According to r2SCAN meta-GGA, MgNa₂Cl₄ (Pbam) has a rms displacement at 298 K (Cl, a) of 0.126 Å, a rms displacement at 298 K (Cl, b) of 0.132 Å and a rms displacement at 298 K (Cl, c) of 0.124 Å.
At the r2SCAN+U level, Mn₅MgO₈ (I4̄m2) shows a rms displacement at 298 K (Mg, c) of 0.077 Å, a rms displacement at 298 K (Mg, perpendicular to c) of 0.074 Å, a rms displacement at 298 K (Mn, c) of 0.079 Å, a rms displacement at 298 K (Mn, perpendicular to c) of 0.066 Å, a rms displacement at 298 K (O, c) of 0.087 Å and a rms displacement at 298 K (O, perpendicular to c) of 0.073 Å.
At the r2SCAN meta-GGA level, SnCu₂F₈ (C2/m) shows a rms displacement at 298 K (F, a) of 0.122 Å, a rms displacement at 298 K (F, b) of 0.132 Å and a rms displacement at 298 K (F, c) of 0.143 Å.
At the r2SCAN meta-GGA level, Sr₂BaGe₃O₉ (P1̄) shows a rms displacement at 298 K (Ge, a) of 0.081 Å, a rms displacement at 298 K (Ge, b) of 0.081 Å, a rms displacement at 298 K (Ge, c) of 0.079 Å, a rms displacement at 298 K (O, a) of 0.108 Å, a rms displacement at 298 K (O, b) of 0.106 Å and a rms displacement at 298 K (O, c) of 0.099 Å.
According to r2SCAN+rVV10, Ba₄KSb₃O (I4/mcm) has a rms displacement at 298 K (O, c) of 0.108 Å and a rms displacement at 298 K (O, perpendicular to c) of 0.125 Å.
According to r2SCAN meta-GGA, Sn₂Na₅ (R3̄m) has a rms displacement at 298 K (Na, c) of 0.229 Å, a rms displacement at 298 K (Na, perpendicular to c) of 0.202 Å, a rms displacement at 298 K (Sn, c) of 0.142 Å and a rms displacement at 298 K (Sn, perpendicular to c) of 0.154 Å.
At the r2SCAN meta-GGA level, PdTb₂BaO₅ (P4/mbm) shows a rms displacement at 298 K (O, c) of 0.084 Å and a rms displacement at 298 K (O, perpendicular to c) of 0.091 Å.
According to r2SCAN meta-GGA, ZnLa₂O₄ (Pnma) has a rms displacement at 298 K (La, a) of 0.073 Å, a rms displacement at 298 K (La, b) of 0.070 Å, a rms displacement at 298 K (La, c) of 0.085 Å, a rms displacement at 298 K (Zn, a) of 0.090 Å, a rms displacement at 298 K (Zn, b) of 0.114 Å and a rms displacement at 298 K (Zn, c) of 0.080 Å.
According to r2SCAN+rVV10, MnNa₂Te₂ (Ibam) has a rms displacement at 298 K (Na, a) of 0.182 Å, a rms displacement at 298 K (Na, b) of 0.178 Å, a rms displacement at 298 K (Na, c) of 0.170 Å, a rms displacement at 298 K (Mn, a) of 0.131 Å, a rms displacement at 298 K (Mn, b) of 0.144 Å and a rms displacement at 298 K (Mn, c) of 0.122 Å.
At the r2SCAN meta-GGA level, Cs2AsOF5 (I4mm) shows a rms displacement at 298 K (F, c) of 0.184 Å and a rms displacement at 298 K (F, perpendicular to c) of 0.179 Å.
At the r2SCAN+U level, V₂SiO₅ (Fddd) shows a rms displacement at 298 K (O, a) of 0.075 Å, a rms displacement at 298 K (O, b) of 0.081 Å and a rms displacement at 298 K (O, c) of 0.095 Å.
According to r2SCAN meta-GGA, Ti₂CaSrN₄ (P4mm) has a rms displacement at 298 K (Sr, c) of 0.074 Å, a rms displacement at 298 K (Sr, perpendicular to c) of 0.082 Å, a rms displacement at 298 K (Ca, c) of 0.081 Å, a rms displacement at 298 K (Ca, perpendicular to c) of 0.112 Å, a rms displacement at 298 K (Ti, c) of 0.059 Å and a rms displacement at 298 K (Ti, perpendicular to c) of 0.062 Å.